We ran PBE0 on C on O's site next to interstitial F in monoclinic HfO2 (space group P21/c) (remark: C_O–F_i(+3) can rearrange into a lower defect; C_O–F_i can rearrange into a lower defect) and found that its metastable trap level E_t − E_v (3+/2+) is 3.26 eV.
We ran HSE06 on Si on Zr's site next to Y on Zr's site in monoclinic ZrO2 (space group P21/c) (remark: some electrons of Si_Zr–Y_Zr(-3) may be the host's own) and found that its metastable trap level E_t − E_v (2-/3-) is 5.03 eV and its metastable trap depth E_c − E_t (2-/3-) is 0.18 eV.